According to PBEsol on HSE06 geometries, a Mg–Zn defect pair (MgAl–ZnAl) in corundum (Al2O3) (charge +1, spin 3/2, about C1 symmetry, nucleus: Zn with 5 O at 1.90 to 2.07 Å, part of the defect, 5.62 Å from the atom with the most spin) (remark: the isotropic part lacks core polarization) has an isotropic part of the zinc-67 hyperfine coupling of -15.9 MHz and a Zn-67 anisotropic HFCC A_dip (A∥ = A_iso + 2A_dip) of -3.27 MHz. At the hybrid DFT (HSE06) level, Ru on Zn's site in wurtzite ZnO [P63mc] (charge 0, spin 2, about Cs symmetry, nucleus: Zn with 4 O at 1.96 to 1.97 Å, 3.15 Å from the atom with the most spin, mean of 2 alike) (remark: the isotropic part lacks core polarization) shows an isotropic part of the zinc-67 hyperfine coupling of -0.98 MHz and a Zn-67 anisotropic HFCC A_dip (A∥ = A_iso + 2A_dip) of -0.22 MHz.